First-principles data

crystal  space group  system  functional  remark  ionization potential [eV]
AgP2BiSe6  R-3, no. 148  isolated sheet, 1 layer  r2SCAN+rVV10  doubtful  5.85
SnPo  F-43m, no. 216  (110) surface plane, 12.7 Å film  HSE12  doubtful: this k-mesh is coarse for a metal  4.85
Cs2RbGaF6  Fm-3m  (110) surface, 6.5 Å film  HSE06 hybrid DFT  -  8.07
AlGaSc3N5  Imm2, no. 44  (010) surface plane, 8.8 Å film  SCAN+rVV10  -  4.21
AlGa3P3Sb  R3m, no. 160  (11-20) surface plane, 6.0 Å film  HSE06 hybrid DFT  -  5.51
BeZn4S5  I-4m2  (100) surface, 5.6 Å film  mBEEF  -  6.43
Ge5Si  P-62m, no. 189  (10-11) surface plane, 8.8 Å film, hydrogen-capped  r2SCAN meta-GGA  -  4.82
InGaAs2  P-4m2  (100) surface, 10.4 Å film  r2SCAN meta-GGA  -  5.03
ZnNaKSe2  C2/c, no. 15  (001) surface plane, 10.8 Å film  DFT (PBEsol)  -  4.62
CaBa2S3  Immm, no. 71  (100) surface plane, 8.6 Å film  N12-SX  -  4.45
CaLi2I4  C2/m, no. 12  (110) surface plane, 13.0 Å film  r2SCAN meta-GGA  -  6.76
HfGa2CdO6  P-3m1, no. 164  (11-20) surface plane, 3.4 Å film  HISS  -  8.24
RhSbSe4  C2/m, no. 12  isolated sheet, 1 layer  r2SCAN meta-GGA  -  5.83
MgC2  P42/mnm, no. 136  (110) surface plane, 5.5 Å film  r2SCAN meta-GGA  -  6.56
RhInF6  C2/m, no. 12  isolated sheet, 3 layers  HSE12  -  9.48
AgBSe2  P-1, no. 2  isolated sheet, 2 layers  N12-SX  -  5.82
La5PAs4  Immm, no. 71  (010) surface plane, 6.1 Å film  HSE06 hybrid DFT  doubtful: this k-mesh is coarse for a metal  3.83
PtHgCl6  C2/m, no. 12  isolated sheet, 3 layers  rVV10  -  6.86
AlGa4N2P3  -  film, in (11-20) orientation,, about 7 Å thick (on the ordered crystal's own axes), with Sb for the outermost P  DFT (PBEsol)  -  5.08
SnSrS2  Cm, no. 8  (010) surface plane, 8.8 Å film  TASK  -  3.47
RbCsTe3  Cmc21, no. 36  (110) surface plane, 20.5 Å film  HSE12  -  4.54
Cu2SiS2Se  Imm2, no. 44  (010) surface plane, 22.0 Å film  HSE06 hybrid DFT  -  5.28
Ca2AsH  P4/nmm, no. 129  (100) surface plane, 4.4 Å film  DFT (PBEsol)  -  3.61
AlBiS2  P2/c  (110) surface, 9.6 Å film  r2SCAN+SOC  -  5.58